formula  symmetry  system  method  remark  top optical phonon [cm-1]  experimental value
PdSn4  Ccce  on the lattice of AuSn4  MACE-MPA-0 (machine-learned potential)  without LO-TO splitting  124  -
PtRh₂Ga  Cmmm  -  r²SCAN  without LO-TO splitting  245  -
B1 lead selenide  -  -  PET-OMAD-S (machine-learned potential)  without LO-TO splitting  50  zone-centre TO phonon = 44 cm⁻¹ (300 K)
Ti₃SeS  Cmcm  -  PET-OMat-S (machine-learned potential)  without LO-TO splitting  347  -
Mg₂LaHgP₃  P6₃/mmc  -  HSE  without LO-TO splitting  396  -
Cs2N3Br  P4/mbm  -  PET-OMat-S (machine-learned potential)  without LO-TO splitting  2126  -
In₄P₂AsSb  P3m1  (0001) in-plane biaxial strain of -3%, no out-of-plane cell relaxation  PET-OMAD-S (machine-learned potential)  without LO-TO splitting  332  -
LaAuGa₆  P4/mmm  external pressure of 10 GPa  PET-OMAD-S (machine-learned potential)  without LO-TO splitting  298  -
cadmium indium selenide  I4/m  -  HSE  without LO-TO splitting  235  -
CaCdGe  P4/nmm  -  r²SCAN  without LO-TO splitting  186  -
SnHfV₂S₈  P2/m  cell parameters taken from SnHfNb₂S₈  rVV10  without LO-TO splitting  319  -
CdIr₂Sn₂  P3̄m1  under biaxial strain of +2% in the (0001) plane  CHGNet 0.3.0 (machine-learned potential)  without LO-TO splitting  127  -